[rev-vdW-DF2] the reaction cyclo[C(CH3)(SiI2)CHCHCHCH]* → (MeCp)* + SiI2* on Si-terminated HfSi(210) (axes b < c < a): breaking C-Si bond distance at the TS = 2.67 Å, imaginary frequency of the transition state (magnitude, rigid slab) = 175 cm-1, net Bader charge on the adsorbate in the activated complex = -1.68 e, ZPE difference between transition state and initial state = -0.05 eV